Calculated properties

The (110) surface of Sc₂NO in #15 (9.5 Å thick film) was studied in DFT-HSE06, where its work function Φ equals 3.29 eV. The (010) surface of Ir2Pt in Cmcm (11.6 Å film) was studied in HSE12s, where its work function Φ equals 5.79 eV.